compound, system, method, remark, result
elementary step *Al(acac) → *Al + *acac over Ru(101̄1), acac: acetylacetonate, r²SCAN+rVV10//rev-vdW-DF2, "the same calculation in rev-vdW-DF2 missed its lab check; the barrier may be too low, as DFT didn't follow the whole path", transition-state energy relative to the adsorbed reactant 1.46 eV
splitting of a C6 chain into CCCC and C2 (all adsorbed) on the silicon-terminated (111) face of CoSi₂, chain-C6: a chain of bare carbon atoms, optB88-vdW//rev-vdW-DF2, the same calculation in rev-vdW-DF2 missed its lab check; the surface itself rearranges, transition-state energy relative to the adsorbed reactant 0.94 eV
reaction chain-C6* → 2 CCC* on Si-terminated C54-TiSi2(111), chain-C6: a chain of bare carbon atoms, r²SCAN+rVV10//rev-vdW-DF2, the same calculation in rev-vdW-DF2 missed its lab check; the surface itself rearranges; a much lower path may exist, transition-state energy relative to the adsorbed reactant 1.75 eV
reaction TaCp(CO)4* → Ta(CO)4* + (Cp)* on Si-terminated TaSi2(10-12), -, rev-vdW-DF2, this method missed its lab check; the surface itself rearranges; DFT didn't follow the whole path, transition-state energy relative to the adsorbed reactant 1.13 eV; transition-state energy referenced to the vapour-phase reactant -0.05 eV
bond scission of adsorbed CH₂OH that gives CH₂* and OH* on Si-terminated WSi₂(112) with the tetragonal crystal structure, -, RPBE//rev-vdW-DF2, -, transition-state energy relative to the adsorbed reactant 1.11 eV
"loss of one O atom from adsorbed CH₃C(O)CHCCH to the Mo(321) surface, leaving CH₃CCHCCH* and O*", -, r²SCAN+rVV10//rev-vdW-DF2, the same calculation in rev-vdW-DF2 missed its lab check, transition-state energy relative to the adsorbed reactant 0.30 eV
the reaction Ir(MeCp)(chd)* → Ir(chd)* + (MeCp)* on Ir(211), "chd: 1,3-cyclohexadiene", RPBE//rev-vdW-DF2, -, transition-state energy relative to the adsorbed reactant 0.74 eV; transition-state energy referenced to the vapour-phase reactant -1.21 eV
the reaction Rh(acac)(CO)2* → Rh(CH3C(O)CC(CH3)O)(CO)2* + H* on Al/Rh-terminated RhAl(110), acac: acetylacetonate, optB88-vdW//rev-vdW-DF2, the same calculation in rev-vdW-DF2 missed its lab check; further bonds break past the saddle, transition-state energy relative to the adsorbed reactant 0.29 eV; transition-state energy referenced to the vapour-phase reactant -2.41 eV
reaction NiCp(NO)* → Ni(cyclo[CCHCHCHCH])(NO)* + H* on Al/Ni-terminated NiAl(110), -, rev-vdW-DF2, this method missed its lab check, transition-state energy relative to the adsorbed reactant 1.54 eV; transition-state energy referenced to the vapour-phase reactant -0.57 eV
the reaction CH3CH2I* → C2H5* + I* on Rh(111), -, r²SCAN+rVV10//rev-vdW-DF2, the same calculation in rev-vdW-DF2 missed its lab check; the slab's lower magnetic state isn't used, transition-state energy relative to the adsorbed reactant 0.39 eV; transition-state energy referenced to the vapour-phase reactant -1.18 eV
"RhCl(PF₃)₂* ⟶ Rh(PF₃)₂* + Cl* at the Si-terminated (011) facet of RhSi (MnP structure type, lattice constants b < a < c)", -, optB88-vdW//rev-vdW-DF2, "the same calculation in rev-vdW-DF2 missed its lab check; the barrier may be too low, as DFT didn't follow the whole path; it probably has a faster way to split", transition-state energy relative to the adsorbed reactant 0.52 eV; transition-state energy referenced to the vapour-phase reactant -3.36 eV
the reaction Al(N(CH3)2)3Cl* → Al(N(CH3)2)2Cl* + N(CH3)2* on Al/Ir-terminated IrAl(110), -, r²SCAN+rVV10//rev-vdW-DF2, the same calculation in rev-vdW-DF2 missed its lab check; DFT didn't follow the whole path, transition-state energy relative to the adsorbed reactant 0.73 eV
SiH₃CH₃* → CH₃* + SiH₃* on the Si-terminated TiSi(210) surface (b < c < a), -, rev-vdW-DF2, this method missed its lab check, transition-state energy relative to the adsorbed reactant 1.14 eV; transition-state energy referenced to the vapour-phase reactant -0.03 eV
the reaction Ti(CH3)(Cp)* → Ti(CH3)* + (Cp)* on Al-terminated Al3Ti(110), -, r²SCAN+rVV10//rev-vdW-DF2, the same calculation in rev-vdW-DF2 missed its lab check; the saddle has no imaginary mode on a rigid slab; a much lower path may exist; DFT didn't follow the whole path, transition-state energy relative to the adsorbed reactant 1.98 eV
reaction Ru(CH3C(O)CC(CH3)O)(acac)2* → Ru(acac)2* + CH3C(O)CC(CH3)O* on Ru/Si-terminated CsCl-type RuSi(110), acac: acetylacetonate, r²SCAN+rVV10//rev-vdW-DF2, the same calculation in rev-vdW-DF2 missed its lab check, transition-state energy relative to the adsorbed reactant 0.41 eV
cyclo[C(CCH₂)CCCHCH]* -> CH₂CC(C)CHCHC* on Ni/Si-terminated NiSi(111), -, rev-vdW-DF2, "this method missed its lab check; the surface itself rearranges; the barrier may be too low, as DFT didn't follow the whole path; a much lower path may exist", transition-state energy relative to the adsorbed reactant 2.07 eV
"loss of one H atom from adsorbed SiH₂(CH₃)₂ to the Cu(111) surface, leaving SiH(CH₃)₂* and H*", -, optB88-vdW//rev-vdW-DF2, the same calculation in rev-vdW-DF2 missed its lab check, transition-state energy relative to the adsorbed reactant 0.11 eV; transition-state energy referenced to the vapour-phase reactant -0.31 eV
the reaction CH3CH2I* → C2H5* + I* on Co(0001), -, rev-vdW-DF2, "this method missed its lab check; the barrier may be too low, as DFT didn't follow the whole path", transition-state energy relative to the adsorbed reactant 0.26 eV; transition-state energy referenced to the vapour-phase reactant -0.80 eV
the reaction Ti(NH)I4* → TiI4* + NH* on N/Ti-terminated TiN(100), -, RPBE//rev-vdW-DF2, the saddle has no imaginary mode on a rigid slab, transition-state energy relative to the adsorbed reactant 2.19 eV
MoO₂I* → MoO₂* + I* on the Si-terminated (101̄1) surface of hexagonal MoSi₂, -, rev-vdW-DF2, "this method missed its lab check; the barrier may be too low, as DFT didn't follow the whole path", transition-state energy relative to the adsorbed reactant 0.75 eV
SiCl₃OC(CH₃)(CHC(CH₃)(O))* → SiCl₂OC(CH₃)(CHC(CH₃)(O))* + Cl* on the Si-terminated IrSi(011) surface (b < a < c), -, RPBE//rev-vdW-DF2, "a lower, chelated state may have been missed", transition-state energy relative to the adsorbed reactant 0.97 eV
the reaction SiHCl* → SiCl* + H* on Si-terminated NiSi2(111), -, RPBE//rev-vdW-DF2, -, transition-state energy relative to the adsorbed reactant 0.38 eV
dissociation of adsorbed SiClF₃ into adsorbed SiClF₂ and an adsorbed F atom on Si-terminated PtSi(011) (axes b < a < c), -, r²SCAN+rVV10//rev-vdW-DF2, the same calculation in rev-vdW-DF2 missed its lab check, transition-state energy relative to the adsorbed reactant 0.94 eV; transition-state energy referenced to the vapour-phase reactant 0.61 eV
reaction Al(C2H5)2(EtCp)* → Al(C2H5)(EtCp)* + C2H5* on Al-terminated RuAl(100), -, r²SCAN+rVV10//rev-vdW-DF2, the same calculation in rev-vdW-DF2 missed its lab check, transition-state energy relative to the adsorbed reactant 0.86 eV; transition-state energy referenced to the vapour-phase reactant -0.86 eV
CH₂NCH* → CH₂NC* + H* on the Mo/N-terminated β-Mo₂N(001) surface, -, RPBE//rev-vdW-DF2, the program warned about an electronic state, transition-state energy relative to the adsorbed reactant 0.59 eV
elementary step CoH* → Co* + H* on the (110) surface of CoAl with mixed Al/Co termination, -, RPBE//rev-vdW-DF2, may include the slab's own magnetism, transition-state energy relative to the adsorbed reactant 0.01 eV
dissociation of adsorbed AlCl₃F into AlCl₃* and F* on Al-terminated Al₃Ta(110), -, rev-vdW-DF2, this method missed its lab check, transition-state energy relative to the adsorbed reactant 0.34 eV
the reaction Ni(dmap)2* → Ni(CH3N(CH2)CH2CH(CH3)O)(dmap)* + H* on Ni-terminated δ-Ni2Si(100) (axes b < a < c), dmap: 1-dimethylamino-2-propoxide, optB88-vdW//rev-vdW-DF2, the same calculation in rev-vdW-DF2 missed its lab check, transition-state energy relative to the adsorbed reactant 1.19 eV; transition-state energy referenced to the vapour-phase reactant -1.62 eV
Ta(CH₃)₂Cl₂(ads) → Ta(CH₃)₂Cl(ads) + Cl(ads) on ε-TaN(101̄1) (N termination), -, RPBE//rev-vdW-DF2, the top lies below the separated reactants or products, transition-state energy relative to the adsorbed reactant -0.09 eV
dissociation of adsorbed SiClCH₃ into SiCH₃* and Cl* on Si-terminated Mo₃Si(110), -, r²SCAN+rVV10//rev-vdW-DF2, the same calculation in rev-vdW-DF2 missed its lab check, transition-state energy relative to the adsorbed reactant 0.39 eV
reaction AlH2(N(CH3)2)* → AlH2* + N(CH3)2* on Al-terminated γ-TiAl(110), -, rev-vdW-DF2, this method missed its lab check, transition-state energy relative to the adsorbed reactant 0.84 eV; transition-state energy referenced to the vapour-phase reactant -1.43 eV